With HSE06 on r2SCAN geometries, we obtain for a Ga atom (bonded to 4 O; 3.85 Å from the defect) at an O vacancy (charge +2; the missing O was bonded to 2 In and 2 Zn; nearest metals Zn at 2.3 Å, In at 2.5 Å, Zn at 3.1 Å, Ga at 3.3 Å and In at 3.3 Å) in InGaZnO₄ (amorphous, low density, 5.24 g/cm³) (remark: such values missed their lab check; a learned potential made the glass) a ⁷¹Ga quadrupole coupling constant (C_Q) of 16.3 MHz.